Calculations on C at the O position next to Zr at the Hf position in monoclinic HfO2 (space group P2_1/c, no. 14) (q = -2, 4-fold coordinated O site, host O–Hf bond lengths 2.14–2.25 Å) with r2SCAN meta-GGA (remark: such values missed their lab check, which had only other elements; the frozen core may make Hf's shifts 10 to 20% too large) yield an initial-state Hf 4f core-level binding energy shift relative to the pristine crystal, averaged over 2 atoms at 2.6 Å from the defect center (lower value of 2 inequivalent site types at that distance) of -1.06 eV, a Hf 4f BE shift vs. defect-free bulk in the initial-state approximation (single atom 2.6 Å from the defect centre, higher-valued of 2 environments at this distance) of -0.98 eV and an initial-state Hf 4f BE shift vs. pristine bulk (one atom, 3.8 Å from defect center) of -0.54 eV.